With SevenNet-0 (machine-learned potential), we obtain for CaIn₂SnO₆ [No. 148] a volume of 15 Å³ per atom.
Calculations on cherepanovite (rhodium monoarsenide) (-0.8% uniaxial strain along [001]) with r²SCAN yield a longest distance from As to its first shell of neighbours of 2.615 Å and a mean transverse strain of 0.266 %.